At the transition-state theory on optB88-vdW//r2SCAN+rVV10 level, bis(ethylcyclopentadienyl)ruthenium adsorbed on a full inhibitor layer of pentanenitrile (bound by BuCN → C5H8N* + ½ H2; 2.5 per nm²), less one molecule per cell, on bare Ru(0001) (1.57 nm² cell, gas at 10 Pa) (remark: not checked against measurements; with estimated vibrations) shows a log10(equilibrium coverage) of the molecularly adsorbed species at 250 °C, as a fraction of sites and with reactions neglected of -1.7.
At the PBEsol + a Boltzmann size-effect model level, NbRh in Pmma ((011)-oriented single crystal, current direction [01-1], completely diffuse boundary scattering at the surfaces) (remark: not checked against measurements; its bulk resistivity comes from a calculation that missed its lab check; the lattice has imaginary phonons at 295 K in one or more functionals) shows a square-wire resistivity at 295 K and 5 nm linewidth of 40.6 micro-ohm cm, a square-wire resistivity at 295 K and 10 nm linewidth of 33.5 micro-ohm cm and a square-wire resistivity at 295 K and 20 nm linewidth of 30.1 micro-ohm cm.
At the harmonic transition-state theory on rev-vdW-DF2 level, the reaction CCCHCC* → CHCC* + C2* on Al/Ni-terminated NiAl(110) (remark: this method missed its lab check on barriers) shows a log10 of the forward rate constant in s⁻¹ at 200 °C of -4.5, a log10 of the forward rate constant in s⁻¹ at 300 °C of -1.4, a log10 of the forward rate constant in s⁻¹ at 400 °C of 0.8 and a log10 of the reverse rate constant in s⁻¹ at 300 °C, per site at unit coverages of 2.1.
At the PBEsol on r2SCAN geometries level, Fe migration by the vacancy mechanism in TiSi2 in Fddd (on Ti's site, paired with a vacancy of Ti, axes a < b < c) shows a Fe magnetic moment at the saddle point of 0.0 μ_B.